Calculated properties

Ru(Me-amd)2(CO) adsorbed on Ru(10-11), Me-amd: N,N'-dimethylacetamidinate / optB88-vdW//rev-vdW-DF2 (remark: the same calculation in rev-vdW-DF2 missed its lab check) / formation energy (against Ru(s), CH4(g), NH3(g), H2O(g) and H2(g)) 6.03 eV